{"formula": "Zr3CO", "sg": "No. 148", "xc": "r2SCAN", "formation energy [eV/atom]": -1.60}
{"formula": "Cd3BiCl3", "sg": "No. 6", "xc": "PBEsol", "remark": "doubtful: the cells may differ in a second way, such as a distortion that only some of them made, so their differences needn't come from the stated change", "hole mass (harmonic mean over directions) [m_e]": 0.226, "shear modulus (Hill average) [GPa]": 5.63, "Young's modulus (Hill average) [GPa]": 15.01}